Simulation summary

According to BEEF-vdW, HgZnSSe (space group P63mc) has a ΔEf of -0.40 eV per atom.

At the Hartree-Fock level, AlGa₃In₂As₆ (space group C222) (+3% (001) biaxial strain) shows a computed Eg^dir of 6.240 eV.